LDA run on Ca2S3O3 (space group C2) finished: formation energy = -1.68 eV atom⁻¹
HSE06 run on KLaSSe (space group R3m) finished: calculated bandgap = 3.22 eV
HSE06+D3(BJ) run on Hf2Zr2Se4STe3 (space group Pm) finished: formation energy = -1.37 eV atom⁻¹
r2SCAN run on ZrNbMoP3 (space group R3) finished: crystal density = 6.339 g/cc, average nearest-neighbor distance = 2.534 Å, lattice parameter a = 5.821 Å, unit cell dimension c = 9.988 Å, mean bond length between the Zr site and its 6 nearest neighbours = 2.581 Å
DD-RSH-CAM run on CdI2-type SiS2, at 3 gigapascals finished: calculated bandgap = 2.23 eV
PET-MAD-S 1.6 (machine-learned potential) run on Cd2GeSe4 (space group I-42m) finished: formation energy = -0.57 eV atom⁻¹
r2SCAN run on KICl (space group P1) finished: maximum zone-centre vibrational frequency of the computational cell = 278.6 1/cm, enthalpy of mixing ΔH_mix from the C2/m end members KCl2 and KI2 = -25.43 meV per atom
HSE06 run on Pb2CdSeTe2 (space group Imm2) finished: calculated E_g (direct) = 1.432 eV
LDA (VWN) run on LaNi3Cu2 (space group Cmmm) finished: density of states within about 0.2 eV of the Fermi energy = 0.591 states/eV per atom
TM run on SrSc2HfO6 (space group R-3) (remark: doubtful) finished: directional harmonic mean hole mass ⟨1/m_h*⟩⁻¹ = 1.113 m0
HSE06 run on Sc2TiZn3 (space group Cmmm) finished: density of states within about 0.2 eV of the Fermi energy = 0.435 states/eV per atom, spin polarization near the Fermi level = -13.66 %, largest on-site spin moment = 1.173 μ_B
HSE06 run on SrLaPt2As2 (space group P-3m1) finished: calculated bandgap = 0.00 eV
HSE06+D3(BJ) run on CuSiO3 (space group Pmma), +1% biaxial strain in the (001) plane (remark: not the ground state) finished: magnetic moment per atom = 0.20 μB per atom
ωB97X run on Co3IrSb4Te4 (space group R3) finished: calculated bandgap = 4.75 eV
r2SCAN+D3(BJ) run on MgIn2SnO6 (space group R3), +1% [1-100] uniaxial strain finished: calculated E_g (direct) = 2.524 eV
PBEsol+DMFT run on Mo2O3 (space group R-3c), +0.5% uniaxial strain along [11-20] finished: largest local d moment surviving at long times in the paramagnet = 0.000 μ_B, maximum short-time (τ = 0) d-shell moment = 1.627 μ_B, quasiparticle mass enhancement = 1.140